Q: What does DFT-r2SCAN give for neutral aluminum on the antimony site (site 2 of 2) in Al$_5$As$_3$Sb$_2$ [No. 160] (40-atom supercell, referenced to the pure elements) (remark: doubtful)?
A: The E$_f$ is 2.31 eV.

Q: What does DFT-PBEsol give for the (110) surface of RbKCdO2 [I4mm] (8.5 Å film)?
A: The VBM depth below vacuum is 4.03 eV.

Task: estimate the DFT-HSE06 result for Bi$_2$SnIn$_9$ [No. 123].
Answer: density of states N(E) averaged over approximately E$_F$ ± 0.4 eV 0.474 states/eV per atom

Q: What does WC give for Mo$_9$W [No. 123] (remark: doubtful)?
A: The density of states N(E) averaged over approximately E$_F$ ± 0.2 eV is 0.617 states/eV per atom.

Task: estimate the DFT-HSE06 result for the BiLuO$_4$(010) surface [No. 15] (16.4 Å thick layer).
Answer: calculated energy gap 2.35 eV

Q: What does rVV10 give for an antimony dopant on a molybdenum site (site 2 of 2) in Mo$_2$TiWS$_8$ [No. 25] (substituted fraction x = 1/4)?
A: The density of states N(E) averaged over approximately E$_F$ ± 0.4 eV is 0.297 states/eV per atom.

Task: estimate the DFT-r2SCAN result for the Pt$_3$La$_3$Ge(010) surface [No. 2] (10.9 Å thick layer).
Answer: density of states N(E) averaged over approximately E$_F$ ± 0.2 eV 0.745 states/eV per atom

Q: What does r2SCAN+D3(BJ) give for the (11-20) surface of FrRuF6 [R-3m] (12.2 Å film)?
A: The largest on-site spin moment is 1.838 μB.

Task: estimate the optPBE-vdW result for the ZnSiO$_3$(11$\bar{2}$0) surface [No. 160] (6.3 Å thick layer).
Answer: calculated energy gap 2.76 eV

Task: estimate the DFT-PBEsol result for MgSnCoF6 [P312].
Answer: hole effective mass (harmonic mean over directions) 4.115 m_e, Hill shear modulus 24.99 GPa, polycrystalline Young's modulus (Hill) 67.52 GPa, elastic stiffness c11 116.1 GPa, elastic stiffness c12 66.84 GPa and elastic stiffness c13 60.99 GPa

Q: What does DFT-r2SCAN give for Pd$_5$Pt [No. 12]?
A: The density of states N(E) averaged over approximately E$_F$ ± 0.4 eV is 1.666 states/eV per atom.

Task: estimate the DFT-HSE06 result for a (100) film of TiPt5 (about 10 Å thick, with Cu for the outermost Pt).
Answer: vacuum work function 3.75 eV